DFT results

formula & symmetry & case & theory & result \\
\hline
TiNi2Si6 & P-3m1 & - & r²SCAN & calculated band gap E_g 0.00 eV \\
Ba2O6PbSc & Fm-3m, no. 225 & - & HSE & density of electronic states g(E) within roughly 0.4 eV on either side of the Fermi level 0.643 states/eV per atom \\
Ga3Pt3Sc & R-3, no. 148 & (0001) slab, 11.7 Å slab & r²SCAN+rVV10 & specific surface energy 1.58 J/m^2 \\
AuCa6Pt5 & Immm, no. 71 & neutral O interstitial defect (O_{i}), calculated in a cell of 24 atoms & GGA-PBEsol & density of electronic states g(E) within roughly 0.4 eV on either side of the Fermi level 0.256 states/eV per atom \\